According to rev-vdW-DF2//r2SCAN+rVV10, the reaction N(surface) + 3/2 F2(g) → 3 F(surface) + 1/2 N2(g) on GaN(0001) carrying 0.75 F per outermost Ga atom, with 2.9 N/nm² each replaced by 3 F (periodic surface cell, 1.05 nm² in area) (remark: not checked against measurements; a rebuilt layer, which a real surface needn't reach; the polar slab has an unscreened field) has a mean ΔE_rxn from zero up to this coverage of -9.68 eV.
At the PBEsol level, wurtzite AlN with Be on 16.7% of the cation sites and Zr on 16.7% of the cation sites (stress-free, one quasi-random Al32Be8Zr8N48 cell, lowest unconstrained path found for polarization reversal in 48 formula units) (remark: not checked against measurements) shows a ferroelectric switching energy barrier of 39.7 meV per formula unit.
According to r²SCAN, BAs (space group F-43m) (fully relaxed (110)[1-10] shear deformation) has a Cauchy shear stress at 21% shear strain of 19.6 GPa, a Cauchy shear stress at 24.5% shear strain of 21.4 GPa, a Cauchy shear stress at 28% shear strain of 22.8 GPa, a Cauchy shear stress at 31.5% shear strain of 24.0 GPa, a Cauchy shear stress at 35% shear strain of 24.8 GPa and a Cauchy shear stress at 38.5% shear strain of 25.5 GPa.
At the r²SCAN level, the Si_{Al}-La_{Al} complex in corundum (Al2O3) (in the q = -1 charge state) shows a QTAIM charge of a single O atom 1.3 Å away from the defect centre of -1.65 e, a QTAIM charge of a single O atom 1.9 Å away from the defect centre of -1.51 e, a QTAIM charge of a single O atom 2.0 Å away from the defect centre of -1.69 e, a QTAIM charge of a single O atom 2.3 Å away from the defect centre of -1.64 e, a QTAIM charge of a single O atom 2.5 Å away from the defect centre of -1.69 e and a QTAIM charge of a single O atom 2.6 Å away from the defect centre of -1.62 e.
According to transition-state theory with Eckart tunneling on PW6B95-D3(BJ)//ωB97X-D3(BJ), the homogeneous gas-phase protolytic reaction between IrF6 and H2O2 producing Ir(OOH)F5 and HF (remark: the same calculation in ωB97M-V missed its lab check on rates; needs a change of spin, so may be far slower; overstated, as the saddle lies below the reactants; strong spin-orbit coupling is left out) has a log10 of the high-pressure-limit rate constant (cm³ molecule⁻¹ s⁻¹) at 100 °C on the quartet surface of -13.3, a log10 of the high-pressure-limit rate constant (cm³ molecule⁻¹ s⁻¹) at 200 °C on the quartet surface of -13.0, a log10 of the high-pressure-limit rate constant (cm³ molecule⁻¹ s⁻¹) at 300 °C on the quartet surface of -12.8 and a log10 of the high-pressure-limit rate constant (cm³ molecule⁻¹ s⁻¹) at 400 °C on the quartet surface of -12.7.
At the RPBE//r2SCAN+rVV10 level, the etch step (*O)SiF3 + HF(g) + HF(g) → *OH + HF(g) + SiF4(g) (HF breaking the last Si-O back bond, with a second HF as the proton's relay; once the site has reacted with 2 HF) on hydroxylated α-cristobalite SiO2(101) with 4.9 single silanols per nm² (periodic surface cell, 1.63 nm² in area) (remark: r2SCAN+rVV10 missed its lab check on barriers; a higher saddle may lie on the way; the saddle covers only a later part of the step; the saddle covers only part of the step) shows a reverse activation energy from the adsorbed products of 1.96 eV.
At the PBEsol ΔSCF on HSE06 geometries level, an O atom (bonded to 1 H at 0.99 Å, 1 Zn at 1.97 Å and 1 In at 2.16 Å; bonded to the added H; 6.3 Å into the amorphous InGaZn4O7 from the interface) at N on O's site with added H (charge +3; spin moment 1 μB; 5.8 Å into the amorphous InGaZn4O7 from the interface) in a stack of amorphous Al2O3 on amorphous InGaZn4O7 (remark: atoms' shifts narrowly missed their lab check; one small model of the interface; the mean of any spin-split line; includes a wider rearrangement of the stack; atoms move off their sites) shows an O 1s CLS vs. the same atom with the defect absent of 1.90 eV.
According to rev-vdW-DF2, the band of the Mo-Cl stretch of Cl bonded to Mo (one mode per cell) at the reacting site after the step MoO2Cl2 → MoO2Cl* + Cl* on clean InAs(110) (computational cell 1.6 nm² in area) (remark: the product may have lower forms) has a d_avg of the bonds involved in the stretching mode of 2.250 angstrom.
According to r2SCAN on r2SCAN+rVV10 geometries, the reaction Si-CH3 + HBr → Si-Br + CH4 of one molecule with one Si-CH3 bond in porous carbon-doped oxide (SiCOH) with a methyl-to-silicon ratio of 2:3 (Si27C18O45H54 supercell) (one bond chosen as representative, 1.84 Å long, coordination 3 O + 1 C at the attacked Si and 3 H + 1 Si at the leaving C, angles to the bond at that C 110°, 111°, 112°) (remark: not checked against measurements; the glass is a bond-switching model) has a ΔE(free molecule + empty glass → pre-reaction complex) of -0.21 eV.
According to HISS, N_O defect near the interface between amorphous HfO2 and the amorphous InGa3Zn2O8 beneath it (1.5 Å into the amorphous InGa3Zn2O8 from interface 1, at a site bonded to 2 Ga + 1 Hf, Fermi level at the VBM of amorphous InGa3Zn2O8, against N2 molecules and O2 molecules) (remark: one site in one model; a nearby site is lower; a lower state of another sort isn't counted; includes a wider rearrangement of the stack; not converged with the cell's size; an unsure charge correction; not checked against measurements) has a ΔEf, charge state +3 of -5.68 eV.
At the r2SCAN+rVV10 level, the ligand transfer F* + SiBr4 → Br* + SiFBr3, which hands Br to a top Hf atom (originally bonded to 5 F and 3 O) on fluorinated monoclinic HfO2(-111), with 18.3 F per nm² (1.31 nm² cell) (remark: the product has a lower form; the starting site has a lower form; the surface is metastable, as it has a lower form) shows a ZPE correction to the reaction energy (separated reactants → separated products) of 0.01 eV.
According to DD-RSH-CAM, the point defect Fe_{i} in rhombohedral LaAlO3 (remark: a lower state may be missing; this method missed its lab check on levels) has an emission linewidth at 300 K for hole capture by the +1 charge state of 0.66 eV.
According to ωB97M-V/SMD//B3LYP-D4, hydrolytic cleavage of the germanium–silicon bond of the SiGe model compound Ge(OH)3-SiH3 facilitated by aqueous H3PO4 (adduct-free direct pathway, 1 M etchant, 3 added explicit waters) (remark: this method missed its lab check; ωB97M-V's barriers for Ge and SiGe are far above those from measured etch rates) has a gas-phase electronic component of the free-energy barrier at 25 °C of 84.0 kJ/mol, an implicit solvation contribution to the free energy barrier at 25 °C of 46.2 kJ/mol, a zero-point energy contribution to the Gibbs free energy of activation at 25 °C of -1.3 kJ/mol, a thermal enthalpy contribution to the Gibbs free energy of activation at 25 °C of -1.0 kJ/mol and an entropic barrier −TΔS‡ at 25 °C of 54.2 kJ/mol.
At the r²SCAN level, the point defect C_{La} in bixbyite La2O3 (24d site, 6-fold O coordination, mean distance 2.45 Å) shows a Bader charge on C for defect charge state q = +1 of 2.32 e and a Bader charge on C for defect charge state q = -1 of 1.13 e.
According to r²SCAN, Te diffusion in bulk fcc Rh (remark: this method missed its lab check) has a Te_Rh–V_Rh pair migration barrier of 1.90 eV.
At the PW6B95-D3(BJ)//ωB97X-D3(BJ) level, the homogeneous gas-phase protolytic reaction between TiH(CH3)Cl2 and H2 producing TiH2(CH3)Cl and HCl (remark: the same calculation in ωB97M-V missed its lab check on transition metals' reaction enthalpies) shows a ΔH of reaction at 298 K of 197.9 kJ/mol.